DFT results

Formula & Space group & Functional & Remark & Highest zone-center phonon frequency [cm-1] \\
\hline
monoclinic NiCa2TeO6 & P2_1/c, no. 14 & r2SCAN+U & without LO-TO splitting & 716 \\